Simulation summary

the gas-phase ion-pair formation e⁻ + Nb(NtBu)(NEt2)3 → Nb(NtBu)(NEt2)2⁻ + NEt2⁺ (rearranged) + e⁻ by PBE0-D3(BJ)//ωB97X-D3(BJ) (remark: not checked against measurements) → thermochemical threshold energy at 0 K 8.31 eV
reaction PHBr2(g) + e⁻ → PBr2(g) + H⁻(g) by PBE0-D3(BJ)//ωB97X-D3(BJ) (remark: not checked against measurements) → thermochemical threshold energy at 0 K 2.32 eV
gas-phase ion-pair dissociation e⁻ + CuCl(PF3) → Cu(PF3)⁺ + Cl⁻ + e⁻ by r2SCAN-D4//ωB97X-D3(BJ) (remark: not checked against measurements) → thermochemical threshold energy at 0 K 8.23 eV
NH2⁻ + TaCl2 fragmentation channel in DEA to gaseous TaCl2(NH2) by CCSD(T)//ωB97X-D3(BJ) (remark: not checked against measurements; a ground state's spin is unsure) → thermochemical threshold energy at 0 K 3.67 eV
gas-phase reaction e + Ga(SH) → SH⁺ + Ga + 2e by r2SCAN-D4//ωB97X-D3(BJ) (remark: not checked against measurements) → thermochemical threshold energy at 0 K 13.93 eV
the gas-phase dissociative ionization e⁻ + SnH3(OiPr) → SnH2(OiPr) + H⁺ + 2 e⁻ by B2GP-PLYP-D3(BJ)//ωB97X-D3(BJ) (remark: not checked against measurements) → thermochemical threshold energy at 0 K 16.62 eV
gas-phase dissociative ionization e⁻ + AlMe(OSiMe3) → Al(OSiMe3)⁺ + CH3 + 2 e⁻ by r2SCAN-D4//ωB97X-D3(BJ) (remark: not checked against measurements) → thermochemical threshold energy at 0 K 9.79 eV
gas-phase electron-impact dissociative ionization e + C4H2 → CHCC⁺ + CH + 2e, parent molecule: butadiyne by ωB97M-V//ωB97X-D3(BJ) → thermochemical threshold energy at 0 K 17.82 eV